Computed values

r²SCAN run on BaCaSi₄ [C222₁] finished: mean Ca–neighbor distance (8 nearest neighbors) = 3.255 angstrom
HSE06 run on CaN₁₂Sr [F222] finished: mean Ca–neighbor distance (8 nearest neighbors) = 2.599 angstrom